Calculated properties

Task: estimate the r²SCAN result for CrOs3 (space group Pm-3m).
Answer: heat of formation 0.15 eV per atom

Q: What does r²SCAN give for ZnTi3C2 (space group #194)?
A: The heat of formation is -0.78 eV per atom.

Task: estimate the r²SCAN result for Y2MnFeO6 (space group P21/c).
Answer: heat of formation -2.91 eV per atom

Task: estimate the r2SCAN+rVV10 result for Sr3B2S6 (space group #15).
Answer: heat of formation -1.63 eV per atom

Q: What does r²SCAN give for Cu6Ca2P5 (space group #139)?
A: The heat of formation is -0.55 eV per atom.

Task: estimate the r²SCAN result for VTaO5 (space group #62).
Answer: heat of formation -2.83 eV per atom

Task: estimate the r²SCAN result for TiNb2C3 (space group P-3m1).
Answer: heat of formation -0.77 eV per atom

Q: What does r²SCAN give for Ti2MgO4 spinel (space group #227) (no spin)?
A: The heat of formation is -3.08 eV per atom.